{"formula": "monoclinic NiHf4B", "sg": "C2/m, #12", "xc": "r²SCAN", "ρ_calc [g/cc]": 12.62, "E_hull (compound itself excluded from the hull) [meV atom⁻¹]": 24, "atomization energy per atom [eV atom⁻¹]": 6.46, "electronic DOS g(E_F) [per eV per atom]": 0.63}
{"formula": "Ti2VAl", "sg": "Cmcm", "case": "(111) surface", "xc": "r²SCAN", "work function φ [eV]": 3.78}